First-principles data

optB88-vdW//rev-vdW-DF2 predicts that the Rh2Si (012) surface (space group #62) (outer planes as cut: Si/Si/Rh/Rh at depths of 0.0/0.2/0.4/0.5 Å, axes: 5.5 × 3.9 × 7.4 Å) (remark: not checked against measurements) has a work function Φ of 5.00 eV.
LDA on rescaled PBEsol geometries predicts that the (4-1-30) surface plane of Ru (ruthenium) (space group #194) (miscut from (10-10), no reconstruction, short first interlayer spacing on the terrace, lowest-energy step-edge termination (PBEsol), minimum coordination number 7 at Ru) (remark: not checked against measurements) has a work function Φ of 4.93 eV. In the lab, Ru (hcp, P63/mmc) shows a work function of 4.7 eV.
RPBE gives Mo(110) with Pt in a quarter of its top layer (remark: the added element's arrangement is assumed) a work function Φ of 4.45 eV.
RPBE gives Cu(111) under 1.5% of biaxial compression a work function Φ of 4.64 eV.
LDA on rescaled PBEsol geometries gives the (430) surface plane of RuAl (ruthenium aluminide) (space group #221) (off-axis (110), non-reconstructed, step termination of lowest PBEsol energy at midpoint μ, min. coordination 8 at Al, aluminum surplus of 0.5 atoms/period after accounting for bulk and terraces) (remark: not checked against measurements) a work function Φ of 4.80 eV.
PBEsol gives Ir(111) with a top layer of composition Ir0.75Ta0.25 (remark: the added element's arrangement is assumed) a work function Φ of 5.36 eV.
optB88-vdW//rev-vdW-DF2 predicts that the (001) surface plane of CuAl2 (copper dialuminide) (space group #140) (outer planes as cut: Al4/Cu2/Al4/Cu2 at depths of 0.0/1.2/2.4/3.7 Å, axes: 6.0 × 6.0 × 4.9 Å) (remark: not checked against measurements) has a work function Φ of 4.06 eV.
RPBE predicts that Rh(111) with a top layer of composition Rh0.75Ge0.25 (remark: the added element's arrangement is assumed) has a work function Φ of 4.73 eV.
optB88-vdW//rev-vdW-DF2 gives the (102) surface plane of PtSi (platinum silicide) (space group #62) (outer planes as cut: Si/Si/Pt/Si at depths of 0.0/0.1/0.3/0.4 Å, axes: 5.7 × 3.6 × 6.0 Å) (remark: not checked against measurements) a work function Φ of 5.19 eV. In experiments on PtSi (Pnma), the work function is 5.4 eV (300 K).
RPBE on rescaled PBEsol geometries gives the (223) surface plane of NiSi2 (nickel disilicide) (CaF₂ structure, non-reconstructed, cut off-axis from (111), complete Si–Ni–Si sandwich atop each terrace, step-edge termination with the third lowest PBEsol energy midway between the Si-rich and Ni-rich limits, fewest neighbors on Ni (4), 1 fewer Si per edge repeat than bulk and terraces account for) (remark: not checked against measurements) a work function Φ of 4.40 eV.
rev-vdW-DF2 gives the (11-21) surface plane of TaSi2 (tantalum disilicide) (space group #181) (outer planes as cut: Si/TaSi/TaSi2/TaSi at depths of 0.0/0.1/0.4/0.8 Å) (remark: not checked against measurements) a work function Φ of 4.59 eV. As measured, TaSi2 (P6222) has a work function of 4.71 eV (298 K).
PBEsol gives the (221) surface of CoSi2 (fluorite structure, unreconstructed, terrace ending in a whole Si-Co-Si layer, vicinal to (111), third lowest-energy edge termination in PBEsol at midway chemical potentials, whose least coordinated atom is Co with 4 neighbours, with 1 fewer Si atom per period than the crystal and its terraces would have) (remark: not checked against measurements) a work function Φ of 4.72 eV.
RPBE on rescaled PBEsol geometries gives the crystal surface cut parallel to the (9 9 -2) plane of W (tungsten) (space group #229) (vicinal to (110), no surface reconstruction) (remark: not checked against measurements) a work function Φ of 4.46 eV.
RPBE//rev-vdW-DF2 predicts that the (10-11) surface of NbSi2 (space group P6422) (outer planes as cut: NbSi/Si/Si2/Si at depths of 0.0/0.5/1.2/1.8 Å) (remark: not checked against measurements) has a work function Φ of 3.87 eV. When NbSi2 (P6222) is measured, the work function is 4.2 eV.
r2SCAN gives cleavage through a sheet of Pt on Al sites in the (111) plane of Al (space group Fm-3m) (3.63 Pt per nm² or 1 per 4 primitive cells of the plane, neutral cell, cut between atomic planes 2.30 Å apart, with Pt on the relaxed surface after cleaving) a work function Φ (of the face with Pt) of 4.17 eV.
RPBE//rev-vdW-DF2 predicts that the (010) surface plane of ZrSi2 (zirconium disilicide) (space group #63) (outer planes as cut: Zr/Si/Si/Zr at depths of 0.0/0.8/2.3/3.1 Å, axes: 3.7 × 14.8 × 3.7 Å) (remark: not checked against measurements) has a work function Φ of 3.17 eV. In experiments on ZrSi2 (Cmcm), the work function is 3.95 eV.